{"compound": "NaLiTaNbS6", "space_group": "R3", "method": "AM05", "formation energy referenced to the R3 phases of Li2TaNbS6 and Na2TaNbS6 [meV per atom]": 9.317}